Computed values

- wurtzite AlN, N-site vacancy, charge +2, spin 1/2, about C3v symmetry, nucleus: Al with 3 N at 1.83 to 1.84 Å, with the most spin, mean of 3 alike: r²SCAN on HSE06 geometries (remark: the isotropic part lacks core polarization) isotropic ²⁷Al HFCC 56.1 MHz, axial part b of the aluminum-27 hyperfine interaction (A∥ = A$_{iso}$ + 2b) 11.5 MHz
- α-Al2O3 (space group R-3c), N on O's site next to a vacancy of O, charge 0, spin 1/2, about C1 symmetry, nucleus: Al with 5 O at 1.85 to 1.94 Å, with the most spin: DD-PBE0 on HSE06 geometries (remark: the isotropic part lacks core polarization) isotropic ²⁷Al HFCC 208 MHz, axial part b of the aluminum-27 hyperfine interaction (A∥ = A$_{iso}$ + 2b) 16.3 MHz